We ran B2GP-PLYP-D3(BJ)//ωB97X-D3(BJ) on the gas-phase dissociative electron attachment e⁻ + α-terpinene → C9H13⁻ (SMILES C[CH]C1=CC=C(C)CC1) + CH3 (parent molecule: 1-isopropyl-4-methyl-1,3-cyclohexadiene) (remark: not checked against measurements) and found that its 0 K thermochemical limit for the reaction is 2.10 eV.
We ran r2SCAN-D4//ωB97X-D3(BJ) on the gas-phase dissociative electron attachment e⁻ + AlMe2(tBu) → AlMe(tBu)⁻ + CH3 (remark: not checked against measurements) and found that its 0 K thermochemical limit for the reaction is 2.34 eV.
When the gas-phase dissociative electron attachment e⁻ + GeHEt3 → GeHEt2 + C2H5⁻ is calculated with B2GP-PLYP-D3(BJ)//ωB97X-D3(BJ) (remark: not checked against measurements), the 0 K thermochemical limit for the reaction is 3.55 eV.
When the gas-phase dissociative ionization e⁻ + MoO2(Me-amd)2 → MoO2(Me-amd) + Me-amd⁺ (rearranged) + 2 e⁻ (Me-amd: N,N'-dimethylacetamidinato) is calculated with PBE0-D3(BJ)//ωB97X-D3(BJ) (remark: not checked against measurements), the 0 K thermochemical limit for the reaction is 10.92 eV.
When the gas-phase EI fragmentation pathway SnCl4(NH3) + e⁻ → SnCl3(NH3) + Cl⁺ + 2e⁻ is calculated with PBE0-D3(BJ)//ωB97X-D3(BJ) (remark: not checked against measurements), the 0 K thermochemical limit for the reaction is 16.29 eV.
We ran CCSD(T)//ωB97X-D3(BJ) on dissociative electron capture by gaseous SeBr(NH2) to give Se(NH2)⁻ and atomic bromine (remark: not checked against measurements) and found that its 0 K thermochemical limit for the reaction is 0.66 eV.
We ran CCSD(T)//ωB97X-D3(BJ) on the Sn(OH)⁺ + OH⁻ channel in the electron-impact ion-pair dissociation of gas-phase Sn(OH)2 (remark: not checked against measurements) and found that its 0 K thermochemical limit for the reaction is 9.08 eV.
When the gas-phase dissociative ionization e⁻ + Ni(OH)(acac) → Ni(OH) + acac⁺ (rearranged) + 2 e⁻ (acac: acetylacetonato) is calculated with ωB97M-V//ωB97X-D3(BJ) (remark: not checked against measurements), the 0 K thermochemical limit for the reaction is 12.42 eV.